First-principles data

[r2SCAN+rVV10] InP(111)B [F-43m] with a WS2(0001) [P63/mmc] overlayer: work of separation (WoS) = 0.33 J/m2, smallest cross-interface atomic separation = 3.02 Å, interface dipole = -0.33 eV